First-principles data

Q: What does DFT (PBEsol) give for GaInF4 [C2/c]?
A: The theoretical bandgap is 1.84 eV.

Task: estimate the r2SCAN+D3(BJ) result for MgPb₂I₆ [#12].
Answer: mh* (harmonic average over directions) 0.714 m_e

Task: estimate the DFT (r2SCAN) result for CsLiS [#194].
Answer: electron effective mass m* 0.36 m_e

Task: estimate the HSEsol result for CdSnS₂ [#123].
Answer: theoretical bandgap 0.00 eV

Q: What does hybrid DFT (HSE06) give for CsHgBrI2 [P21/m]?
A: The theoretical bandgap is 3.12 eV.

Q: What does r2SCAN+rVV10 give for Ge₃STe₅ [#156] (remark: without LO-TO splitting)?
A: The highest optical phonon frequency at Γ is 192 cm-1.

Task: estimate the DFT (PBEsol) result for Cu₂ZrP₂ [#164] (uniaxial strain ε = +3% along [0001]) (remark: without LO-TO splitting).
Answer: highest optical phonon frequency at Γ 344 cm-1

Task: estimate the SG4 result for VSn [#139].
Answer: electronic density of states near the Fermi level (within about 0.2 eV) 0.744 states/eV per atom and ⟨vF⟩ 3.088 10⁵ m/s

Q: What does PBEsol+D3(BJ) give for RbAgBr2 [R-3m]?
A: The volume per atom is 28.3 Å3/atom.

Q: What does DFT (PBEsol) give for KMgCuSe₂ [#13] (remark: without LO-TO splitting)?
A: The highest optical phonon frequency at Γ is 331 cm-1.

Q: What does DFT (r2SCAN) give for TiNi2 [Fd-3m]?
A: The frequency of the lowest Γ-point optical mode (negative values denote imaginary frequencies) is -31.25 cm-1.

Q: What does DSH give for CdAs2PbO6 [R3] (on the lattice of CdSb2PbO6)?
A: The theoretical Eg (direct) is 3.224 eV.

Q: What does r2SCAN+D4 give for CsKTe [#166] (remark: without LO-TO splitting)?
A: The highest optical phonon frequency at Γ is 116 cm-1.

Q: What does PET-MAD-S 1.6 (machine-learned potential) give for BaSrAuGe [#160]?
A: The elastic stiffness constant C44 is 2.55 GPa and the Hill-averaged Poisson ratio is 0.270.

Q: What does DFT (LDA) give for B2 AlIr [#221]?
A: The electronic density of states near the Fermi level (within about 0.4 eV) is 0.334 states/eV per atom.

Task: estimate the HSE06+BSE result for zinc hexafluorostannate [#148] (+3% biaxial strain parallel to (0001)).
Answer: binding energy of the lowest zero-momentum exciton 1.233 eV and BSE refractive index at 589 nm 1.538